Crystal, Symmetry, System, Functional, Remark, Result
"trimethylsilylated α-cristobalite SiO₂(101) (2.4 OSiMe3/nm², 2.4 OH/nm²)", -, "C atom (in a molecule with no bond to the surface; bonded to 2 H and 2 C; one of 2 alike) of intact adsorbed BuPO3H2, surface coverage 0.61 nm⁻²", r2SCAN ΔSCF on r2SCAN+rVV10 geometries, "its lab check passed, but had no case like this; one of several forms of this termination", BE(C 1s) relative to E_vac of the surface prior to adsorption (single-line experimental calibration) 290.10 eV
polar orthorhombic HfO₂, "Pca2₁, #29", "interstitial O, total magnetic moment 0 μB for q = +2 and 1 μB for q = +1, metastable configuration at q = +1", HISS, one charge is never the lowest (negative U); this method missed its lab check, (2+/+) double donor level above the valence band 2.69 eV; (2+/+) double donor level below the conduction band 4.28 eV
O vacancy with Mg in place of Hf beside it near the interface of amorphous HfO2 on amorphous In2O3, -, "in the amorphous In₂O₃, 0.6 Å away from interface 1", TASK, one site in one model; the glass itself may hold the carrier; a nearby site is lower; a lower state of another sort isn't counted; involves a charge at which the stack's own anions bond to each other; the same calculation in HSE06 missed its lab check, "E_t − E_v (+2/0), a-In₂O₃ 0.63 eV"
interstitial Mo in a-C:H (36 at.% H), -, "charge: 0, configurational average over supercells", DD-PBE0 on r2SCAN geometries, "not checked against measurements; the glass is a bond-switching model; an electronic state is unsure; may be too low, as a lower state was found", migration barrier over 10 Å from the lowest-energy site 3.98 eV